Simulation summary

compound; space group; case; functional; remark; result
monoclinic HfO2; P21/c; Ru on Hf's site, net spin 1 μB at charge -3 and 0 μB at charge -4, in a metastable form at charge -3; DD-r2SCAN; one charge is never the lowest (negative U); "offset ΔQ of the potential energy curve minima for charge states -3 and -4 9.30 amu^½ Å; ΔR_max between charge states -3 and -4 0.94 angstrom"
β-Si₃N₄; P6₃/m; N antisite on the Si site, spin state with total moment 1 μB for defect charge +2 and 0 μB for defect charge +1; DD-r2SCAN; -; "offset ΔQ of the potential energy curve minima for charge states +2 and +1 4.30 amu^½ Å; ΔR_max between charge states +2 and +1 0.73 angstrom"